Computed values

Q: What does PBEsol give for Si: silicon with 2 O added, structure 278ebb?
A: The total energy change from the initial state is -0.39 eV.